| crystal | symmetry | case | method | remark | result | lab value |
|---|---|---|---|---|---|---|
| CsCa8Ga9Ta2WSi6O42 | C2, no. 5 | - | r2SCANh | - | magnetic moment per atom 0.00 Bohr magnetons per atom | - |
| brannerite-type ThTi2O6 | - | - | DFT-r2SCAN | - | calculated bandgap energy 3.44 eV | - |
| LiBeSnPN4 | Pc, no. 7 | H_i | DFT-r2SCAN | may include the filling of a band | binding energy (BE) of one additional H atom -1.74 eV | - |
| ZrRe4Ge2 | P4_2/mnm, no. 136 | - | DFT-r2SCAN | - | bulk modulus B 260 GPa | - |
| Cu7S4 | P1, no. 1 | - | DFT-r2SCAN | - | crystallographic density Dx 5.54 g cm⁻³; signed distance to the hull of all other phases (positive above) 33 meV/atom; cohesive energy 3.76 eV per atom; DOS at EF 0.45 per eV per atom | Cu7S4 (anilite, Pnma): density = 5.68 g/cm³ (calculated from X-ray cell) |
| ordered inverse spinel Mg2TiO4 | - | - | DFT-r2SCAN | - | formation energy -3.18 eV per atom | Mg2TiO4 (Fd-3m): formation enthalpy = -2164 kJ/mol (298 K) |
| CsSc2Se3 | P-3m1, no. 164 | - | DFT-r2SCAN | - | bulk modulus B 52 GPa | - |
| Cu2HgSiTe2S2 | C2, no. 5 | - | DFT-r2SCAN | - | magnetic moment per atom 0.00 Bohr magnetons per atom | - |
| Zn23SnMo8N32 | Cm, no. 8 | - | r2SCANh | - | formation energy -0.32 eV per atom | - |
| KZr4In3 | P-4m2 | - | r2SCAN+rVV10 | the magnetic order is undecided | largest atomic magnetic moment 0.03 μB; magnetization 0.02 T; spin polarization ratio at the Fermi energy (absolute value) 5 % | - |
| Sc4Co7Ge6 | Im-3m, no. 229 | - | DFT-r2SCAN | - | largest atomic magnetic moment 0.88 μB; magnetization 0.00 T; spin polarization ratio at the Fermi energy (absolute value) 0.00 % | - |
| (0001)-oriented Pd4VMo7N6 surface | R3m, no. 160 | - | DFT-r2SCAN | - | H adsorption energy (r2SCAN) -0.37 eV; S adsorption energy (r2SCAN) -1.42 eV; hydrogen adsorption energy minus sulfur adsorption energy with the r2SCAN meta-GGA functional 1.05 eV | - |